bilayer MgBr$_{2}$ (antiparallel, AbC AcB stacking), sites lettered from the bottom, anions in capitals by r2SCAN+rVV10 (remark: not checked against measurements; the conduction edge is a shallow state that may depend on the vacuum's width) -> conduction band minimum relative to the vacuum above (at Γ) -2.201 eV, share of the conduction band minimum on layer 1 from the bottom 51 %, share of the conduction band minimum on layer 2 from the bottom 49 %